First-principles data

| Formula | Space group | System | Method | Remark | Result |
|---|---|---|---|---|---|
| BiSbSe2Te | C2/m | 2D slab, layer number N = 1 | PBE+D3(BJ) | - | hole mass (harmonic mean over directions) 0.455 m_e |
| Mg3Zn2O5 | C2/m | - | DFT-LDA | without LO-TO splitting | highest zone-center phonon frequency 569 cm⁻¹ |